Simulation summary

We ran DFT (PBEsol) on Al2As4Ga3InP2 (P1, #1) ([100] axis strained uniaxially by -1%) and found that its unit cell dimension a is 6.858 Å, its cell length b is 6.921 Å, its length of lattice vector c is 6.949 Å, its ρ_calc is 4.537 g/cm³, its mean nearest-neighbor separation is 2.405 Å and its shortest As nearest-neighbour distance is 2.428 Å. When a 2D sheet of MoNbSe4 is calculated with DFT (PBE), the unit cell dimension a is 3.407 Å, the cell length b is 5.900 Å, the mean nearest-neighbor separation is 2.565 Å, the geometric thickness (center to center of the outermost atoms) is 3.374 Å, the shortest Se nearest-neighbour distance is 2.557 Å and the maximum distance from Se to its first-shell neighbors is 2.609 Å.